DFT results

Ni5Pt2Co2 in No. 12; r²SCAN; density of states within about 0.4 eV of the Fermi level: 0.980 states/eV per atom; spin polarisation near the Fermi level: -72.08 %; shear modulus (Hill average): 90.56 GPa; Young's modulus (Hill average): 239.1 GPa; largest spin moment on one atom: 2.095 μB; Poisson's ratio (Hill average): 0.320
Au4LaBa3 in No. 123, neutral La_Ba (8-fold site), simulation box of 32 atoms; r2SCAN+SOC; density of states within about 0.4 eV of the Fermi level: 0.720 states/eV per atom
Zn2Cu2Ca3Sb4 in No. 164, neutral Zn_Sb (4-fold site), simulation box of 44 atoms; TASK; density of states within about 0.4 eV of the Fermi level: 0.153 states/eV per atom
MnVZr2Ge2 in No. 115; GGA-PBEsol (remark: doubtful); density of states within about 0.4 eV of the Fermi level: 0.653 states/eV per atom; spin polarisation near the Fermi level: 11.19 %; largest spin moment on one atom: 1.938 μB
Al4Au3MgCa2 in No. 21, Ge_Al (site 3 of 3), 1/12 substitution; r²SCAN; density of states within about 0.4 eV of the Fermi level: 0.462 states/eV per atom
CuAs2Se in No. 156; HSE06+D3(BJ); density of states within about 0.4 eV of the Fermi level: 0.396 states/eV per atom
NiCo2Ti2Si4 in No. 164, Cu_Co, 12.5% Cu doping; HSE (remark: doubtful: the average over energy may be far from the value at the Fermi level itself, and can even change the other way); density of states within about 0.4 eV of the Fermi level: 0.338 states/eV per atom
Pd2LaGe in No. 62; GAM; density of states within about 0.4 eV of the Fermi level: 0.506 states/eV per atom
Ni2AgIn3 in Cmmm, Au substituting for Ag, 1 in 6; r2SCAN+rVV10; density of states within about 0.4 eV of the Fermi level: 0.435 states/eV per atom
B11 TiAu in P4/nmm; r2SCAN+rVV10+SOC; density of states within about 0.4 eV of the Fermi level: 0.537 states/eV per atom
ordered Hf0.25Zr0.125Ti0.625N in No. 160, Cr_Ti (site 4 of 5), 20% Cr doping; N12; density of states within about 0.4 eV of the Fermi level: 0.382 states/eV per atom; spin polarisation near the Fermi level: -6.27 %; net spin moment of the cell: 1.761 μB; largest spin moment on one atom: 1.922 μB
Co3MnHf2 in No. 166, neutral V_Mn, simulation box of 24 atoms; r²SCAN; density of states within about 0.4 eV of the Fermi level: 0.869 states/eV per atom; spin polarisation near the Fermi level: -33.77 %; net spin moment of the cell: 19.38 μB; largest spin moment on one atom: 2.932 μB
Al2Mn2LaC in No. 123; LAK; density of states within about 0.4 eV of the Fermi level: 0.445 states/eV per atom; spin polarisation near the Fermi level: 19.06 %; largest spin moment on one atom: 2.894 μB
YZnIn2 in P4/mmm, Sc substituting for Y, 1 in 8; GGA-PBEsol; density of states within about 0.4 eV of the Fermi level: 0.366 states/eV per atom
Ta2Mo in P4/mmm; GGA-PBEsol; density of states within about 0.4 eV of the Fermi level: 0.928 states/eV per atom; shear modulus (Hill average): 71.07 GPa; Young's modulus (Hill average): 193.3 GPa; elastic constant C11: 350.9 GPa; elastic constant C12: 167.1 GPa; elastic constant C13: 172.5 GPa
CsCl-type AlCo, In_Al, 1/16 substitution; r2SCAN+SOC; density of states within about 0.4 eV of the Fermi level: 0.477 states/eV per atom